According to DFT-PBEsol, a substitutional fluorine atom (FC) in a sheet of C (+3.2% in-plane biaxial strain, 1 in 32 substituted) (remark: doubtful) has an electron work function of 4.75 eV.
At the DFT-PBE level, the (111) surface of L12 NbCo3 (space group Pm-3m) (12.4 Å film) shows an electron work function of 4.86 eV.